{"formula": "O_3≡Si• defect near the SiO2/Si(001) interface (model 2)", "case": "2.6 Å into the amorphous SiO2 from interface 1, total charge 0, reaction: Si-H + H2S → Si-SH + H2", "xc": "r²SCAN+rVV10", "remark": "one path at one site in one model; not checked against measurements", "initial-state energy EIS referenced to the isolated neutral passivated dangling bond and H2S(g) [eV]": -0.36, "ΔETS relative to a lone neutral passivated DB and H2S gas [eV]": 2.15, "relative energy of the final state (zero = neutral passivated site alone + H2S gas) [eV]": -0.11}
{"formula": "Si dangling bond with three O back bonds near the interface of SiO2 on 4H-SiC{0001} polar faces", "case": "4.6 Å into the amorphous SiO2 from interface 1, the Si face, (0001), of 4H-SiC against SiO2, total charge 0, reaction: Si-H + H2S → Si-SH + H2", "xc": "DFT-HSE06", "remark": "one path at one site in one model; an end point may not be fully relaxed; not checked against measurements", "initial-state energy EIS referenced to the isolated neutral passivated dangling bond and H2S(g) [eV]": 0.53, "ΔETS relative to a lone neutral passivated DB and H2S gas [eV]": 2.53}